Simulation summary

rhombohedral NF₃ [R3m, No. 160]
functional: BSE on r2SCAN
linear dichroism of the F K edge: 2.95 Mb
depth of the F K edge's first peak under the conduction band by the Bethe-Salpeter equation: 8.6 eV

orthorhombic NO₂F [Cmc2₁, No. 36]
functional: BSE on r2SCAN
linear dichroism of the F K edge: 10.81 Mb
depth of the F K edge's first peak under the conduction band by the Bethe-Salpeter equation: 6.3 eV